Calculated properties

ordered Hf0.5Zr0.5O2 (Pc), Hf-site vacancy, polar orthorhombic phase, Hf and Zr in alternate (001) planes, charge -1, spin 1/2, about C1 symmetry, nucleus: Zr with 7 O at 2.02 to 2.42 Å, 2.42 Å from the atom with the most spin
functional: DD-PBE0 on HSE06 geometries
remark: the state is in doubt
CQ(⁹¹Zr): -53.6 MHz
spin-up minus spin-down electron count in the atom's Voronoi cell: 0.001 electrons

monoclinic ZrO2 (P21/c), C on O's site, charge +1, spin 1/2, on the O site with 3 Zr at a mean 2.09 Å, about C1 symmetry, nucleus: Zr with 6 O at 2.08 to 2.26 Å and 1 C at 2.29 Å, 2.29 Å from the atom with the most spin
functional: HSE06
remark: this charge is never the stable one
CQ(⁹¹Zr): -54.4 MHz
asymmetry parameter η: 0.45
spin-up minus spin-down electron count in the atom's Voronoi cell: 0.012 electrons
spin-up minus spin-down s occupation in the atom's PAW sphere: 0.002 electrons
d contribution to the site's PAW-sphere spin magnetisation: 0.006 electrons
f-projected spin magnetization within the atom's PAW sphere: 0.001 electrons